{"formula": "BaCl9Cs3Ge2", "sg": "No. 164", "xc": "HSE06", "calculated band gap [eV]": 3.3}
{"formula": "FeH2KO6P2", "sg": "No. 186", "xc": "r²SCAN+U", "number of electrons in occupied 3p states per K atom": 6.0, "barycentre of the filled part of the K 3p band referenced to the valence band edge E_v [eV]": -11.39, "number of electrons in occupied 3d states per Fe atom": 5.6, "barycentre of the filled part of the Fe 3d band referenced to the valence band edge E_v [eV]": -5.92, "number of electrons in occupied 1s states per H atom": 1.0, "barycentre of the filled part of the H 1s band referenced to the valence band edge E_v [eV]": -3.96}
{"formula": "Hf3O10Sr4", "sg": "No. 139", "xc": "r2SCAN", "average QTAIM charge of Sr [e]": 1.62, "average QTAIM charge of Hf [e]": 2.67, "average QTAIM charge of O [e]": -1.45}
{"formula": "Sc2TiZn", "sg": "P4/mmm", "xc": "r2SCAN", "B_0 [GPa]": 75}
{"formula": "Bi3ClS4", "sg": "No. 12", "xc": "r²SCAN shifted to the HSE06 gap + SOC", "calculated E_onset − E_g [eV]": 0.30, "photon energy at which the direct absorption coefficient reaches 10 μm⁻¹ [eV]": 1.59, "linear absorption coefficient (direct transitions, 589 nm) [per μm]": 21, "limiting efficiency of a 0.5-micrometre-thick solar cell based on the direct absorption spectrum [%]": 12.2}
{"formula": "Cl7K3V", "sg": "No. 8", "xc": "r²SCAN+U+rVV10", "electron effective mass along a [mₑ]": 3.8, "electron effective mass along b [mₑ]": 4.5}
{"formula": "R-manganese dioxide", "xc": "r²SCAN+U", "bulk modulus divided by modulus of rigidity": 1.77, "longitudinal wave velocity [km/s]": 7.33, "v_t [km/s]": 4.16, "mean sound velocity v_m [km/s]": 4.62, "θ_D [K]": 640, "amorphous limit of the lattice thermal conductivity [W/mK]": 1.9}
{"formula": "AmBr2F", "sg": "No. 8", "xc": "HSE06", "calculated smallest direct band-gap energy E_g,dir [eV]": 2.52}
{"formula": "Na2MgCdCl6", "sg": "R3", "xc": "r2SCAN", "average QTAIM atomic volume of Na [Å3]": 9.4, "average QTAIM atomic volume of Mg [Å3]": 5.7, "average QTAIM atomic volume of Cd [Å3]": 16.1, "average QTAIM atomic volume of Cl [Å3]": 32.0}
{"formula": "As2La4SeSn", "sg": "No. 10", "xc": "r²SCAN+rVV10", "spectral reflectance R(λ) at 450 nm [%]": 32, "spectral reflectance R(λ) at 550 nm [%]": 32, "spectral reflectance R(λ) at 633 nm [%]": 31, "spectral reflectance R(λ) at 650 nm [%]": 31}
{"formula": "InMoO4", "sg": "No. 65", "xc": "r²SCAN+U", "hole eff. mass (c direction) [mₑ]": 0.68, "hole effective mass along the b axis [mₑ]": 2.1, "hole effective mass along the a axis [mₑ]": 3.9}
{"formula": "AlMg5Y6", "sg": "No. 65", "xc": "r2SCAN", "remark": "metallic, and in good metals electrons carry most of the heat", "bulk modulus divided by modulus of rigidity": 1.56, "longitudinal wave velocity [km/s]": 5.00, "v_t [km/s]": 2.94, "mean sound velocity v_m [km/s]": 3.26, "θ_D [K]": 324, "amorphous limit of the lattice thermal conductivity [W/mK]": 0.67}